Simulation summary

Crystal & Space group & System & Theory & Remark & Result \\
\hline
monoclinic gallia & - & As$_\text{O}$, charge +2, spin 1/2, on the O site with 3 Ga at a mean 1.91 Å, about C1 symmetry, nucleus: Ga with 3 O at 1.80 to 1.84 Å and 1 As at 2.31 Å, 2.31 Å from the atom with the most spin & HSE06 & this charge is never the stable one & C$_Q$(⁶⁹Ga) 22.5 MHz; EFG asymmetry parameter η 0.56; local spin population from Voronoi analysis 0.005 electrons; atomic s spin population ρ$_s$ (PAW sphere) -0.003 electrons; N$_p$↑ − N$_p$↓ in the atom's PAW sphere -0.004 electrons; integrated d spin density inside the atomic PAW sphere 0.003 electrons \\
wurtzite GaN & P63mc & interstitial Ni, charge +1, spin 1/2, about Cs symmetry, nucleus: Ga with 4 N at 1.94 to 1.95 Å, 3.92 Å from the atom with the most spin, mean of 2 alike & r2SCAN on HSE06 geometries & - & C$_Q$(⁶⁹Ga) 12.3 MHz; local spin population from Voronoi analysis 0.010 electrons \\